{"compound": "SrCa2WN4", "space_group": "No. 61", "method": "r²SCAN", "Sr RMS displacement per axis at 0 K [Å]": 0.043, "Ca RMS displacement per axis at 0 K [Å]": 0.047, "W RMS displacement per axis at 0 K [Å]": 0.028, "N RMS displacement per axis at 0 K [Å]": 0.062}
{"compound": "cadmium chloride", "space_group": "No. 166", "method": "r2SCAN+rVV10", "Cd RMS displacement per axis at 0 K [Å]": 0.047, "Cl RMS displacement per axis at 0 K [Å]": 0.059}
{"compound": "GdPd2Si2", "space_group": "No. 139", "method": "r²SCAN", "Gd RMS displacement per axis at 0 K [Å]": 0.034, "Pd RMS displacement per axis at 0 K [Å]": 0.038, "Si RMS displacement per axis at 0 K [Å]": 0.048}
{"compound": "Ba2SrO3", "space_group": "No. 70", "method": "r²SCAN", "Ba RMS displacement per axis at 0 K [Å]": 0.038, "Sr RMS displacement per axis at 0 K [Å]": 0.041, "O RMS displacement per axis at 0 K [Å]": 0.069}